DFT results

According to RPBE on rescaled r2SCAN geometries, Fᵢ in Ni₂Al₃ (P3̄m1, #164) (in equilibrium with HF and H₂ at 1 bar each, compound phases excluded) (remark: not checked against measurements) has a log₁₀ c_eq (dissolved F atoms per host atom, T = 100 °C) of -11.1, a log₁₀ c_eq (dissolved F atoms per host atom, T = 400 °C) of -8.0 and a log₁₀ c_eq (dissolved F atoms per host atom, T = 800 °C) of -6.5.
According to RPBE on rescaled r2SCAN geometries, interstitial F in ZrB2 (P6/mmm) (under 1 bar each of HF and H2, if no compound forms) (remark: not checked against measurements) has a log₁₀ c_eq (dissolved F atoms per host atom, T = 100 °C) of -85.1, a log₁₀ c_eq (dissolved F atoms per host atom, T = 400 °C) of -49.5 and a log₁₀ c_eq (dissolved F atoms per host atom, T = 800 °C) of -32.9.
According to PBEsol on rescaled r2SCAN geometries, Fᵢ in tungsten carbide (P6̄m2, #187) (in equilibrium with HF and H₂ at 1 bar each, compound phases excluded) (remark: not checked against measurements) has a log₁₀ c_eq (dissolved F atoms per host atom, T = 100 °C) of -80.0, a log₁₀ c_eq (dissolved F atoms per host atom, T = 400 °C) of -46.8 and a log₁₀ c_eq (dissolved F atoms per host atom, T = 800 °C) of -31.4.
According to r2SCAN+rVV10 on rescaled r2SCAN geometries, Fᵢ in hafnium (P6₃/mmc, #194) (in equilibrium with HF and H₂ at 1 bar each, compound phases excluded) (remark: not checked against measurements; beyond the dilute limit, so only a formal value) has a log₁₀ c_eq (dissolved F atoms per host atom, T = 100 °C) of 12.6, a log₁₀ c_eq (dissolved F atoms per host atom, T = 400 °C) of 5.1 and a log₁₀ c_eq (dissolved F atoms per host atom, T = 800 °C) of 1.6.